Simulation summary

compound  symmetry  case  theory  remark  result
trigonal In$_{4}$Ag$_{3}$Au  #156  +1.6% uniaxial strain along [0001]  PBEsol  -  average DOS within approximately ±0.2 eV of the Fermi level 0.312 states/eV per atom; elastic strain energy 1.227 meV atom⁻¹; uniaxial stress (+ tensile, − compressive) 1.105 GPa
monoclinic WTi  #11  +1.5% biaxial strain in the (001) plane  LDA  -  average DOS within approximately ±0.2 eV of the Fermi level 1.153 states/eV per atom; average v$_{F}$ 3.390 10⁵ m/s; elastic strain energy 5.651 meV atom⁻¹; average in-plane normal stress (+ tensile, − compressive) 3.902 GPa
tetragonal Al$_{3}$CuPt  #107  on the lattice of NiCuAl3  PBEsol  -  average DOS within approximately ±0.2 eV of the Fermi level 0.307 states/eV per atom
hexagonal Ga$_{2}$SbCl  #187  at 1 GPa  rev-vdW-DF2  -  average DOS within approximately ±0.2 eV of the Fermi level 0.275 states/eV per atom
hexagonal Nb$_{4}$As$_{2}$O  #187  -  WC  -  average DOS within approximately ±0.2 eV of the Fermi level 0.346 states/eV per atom
orthorhombic Cu$_{4}$CaLi  #65  +0.5% biaxial strain in the (100) plane  AM05  -  average DOS within approximately ±0.2 eV of the Fermi level 0.393 states/eV per atom; elastic strain energy 0.218 meV atom⁻¹; average in-plane normal stress (+ tensile, − compressive) 0.482 GPa
orthorhombic nickel germanide  -  +0.8% uniaxial strain along [100]  PBEsol  -  average DOS within approximately ±0.2 eV of the Fermi level 0.272 states/eV per atom
trigonal ZrHf$_{2}$Se$_{4}$Te$_{2}$  #156  -  WC  -  average DOS within approximately ±0.2 eV of the Fermi level 0.206 states/eV per atom
HfZrC2  R-3m  +1.12% shear strain between [1-100] and [11-20]  PBEsol  -  average DOS within approximately ±0.2 eV of the Fermi level 0.150 states/eV per atom; elastic strain energy 0.899 meV atom⁻¹; stress in shear 2.042 GPa; average v$_{F}$ 5.849 10⁵ m/s
tetragonal InCuFeCr  #99  at 4 GPa  PBEsol  not the ground state  average DOS within approximately ±0.2 eV of the Fermi level 0.924 states/eV per atom; average v$_{F}$ 1.910 10⁵ m/s; spin polarization around the Fermi energy -15.41 %; largest local magnetic moment (spin contribution) 2.583 μ_B
TiMoCoAl5  P4/mmm  +1.5% uniaxial strain along [100]  LDA  -  average DOS within approximately ±0.2 eV of the Fermi level 0.719 states/eV per atom; elastic strain energy 0.559 meV atom⁻¹; uniaxial stress (+ tensile, − compressive) 0.954 GPa
hexagonal Ti$_{3}$P$_{2}$S$_{3}$  #189  -0.5% biaxial strain in the (0001) plane  r2SCAN  -  average DOS within approximately ±0.2 eV of the Fermi level 0.207 states/eV per atom
gamma-titanium aluminide  -  -  LDA  -  average DOS within approximately ±0.2 eV of the Fermi level 0.869 states/eV per atom; average v$_{F}$ 3.837 10⁵ m/s
Co2Ni2SiGe  P-6m2  at 4 GPa  r2SCAN  -  average DOS within approximately ±0.2 eV of the Fermi level 0.695 states/eV per atom
hexagonal VBaSe$_{3}$  -  +2% biaxial strain in the (0001) plane  PBE  -  average DOS within approximately ±0.2 eV of the Fermi level 0.831 states/eV per atom; spin polarization around the Fermi energy 76.17 %; elastic strain energy 4.856 meV atom⁻¹; average in-plane normal stress (+ tensile, − compressive) 1.491 GPa
orthorhombic GaYPSb  #25  -  PBEsol  -  average DOS within approximately ±0.2 eV of the Fermi level 0.359 states/eV per atom; average v$_{F}$ 3.940 10⁵ m/s